Simulation summary

HISS gives N on O's site with added F near the interface of amorphous Al2O3 on amorphous InGaZnO4 (2.5 Å into the amorphous InGaZnO4 from interface 1) (remark: one site in one model; includes a wider rearrangement of the stack; its depth differs with its charge; not checked against measurements) an energy required to remove the F atom to a free neutral atom at fixed defect charge +3 of 4.52 eV.
optB88-vdW//rev-vdW-DF2 gives HF on Al-terminated RuAl(100) with 14.9 F atoms per nm² preadsorbed (1.07 nm² cell) (remark: the same calculation in rev-vdW-DF2 missed its lab check on clean surfaces; the surface itself rearranges) an adsorption energy E_ads (negative = bound) of -0.35 eV.